Simulation summary

| formula | case | method | remark | quadrupole coupling C_Q of ⁷¹Ga [MHz] |
|---|---|---|---|---|
| amorphous InGaZnO4 | Ga atom (bonded to 4 O; 3.32 Å from the defect) at interstitial H (charge -1; as a hydroxyl; nearest metals Ga at 2.4 Å, Ga at 2.4 Å, Zn at 2.6 Å, Zn at 3.1 Å and Zn at 3.1 Å) | HSE06 on r2SCAN geometries | such values missed their lab check; a learned potential made the glass; metals trap two of the electrons, and in HSE06 such forms are almost never as stable as charge +1; includes a lasting rearrangement of the glass | 15.0 |